Simulation summary

crystal; functional; remark; adsorption energy relative to the free atom (negative = bound) [eV]
a single Cu adatom on one layer of pseudomorphic Co on Cu(111); DFT-PBEsol; "the same calculation in r2SCAN+rVV10 missed its lab check on metal adatoms; the added element's arrangement is assumed"; -3.566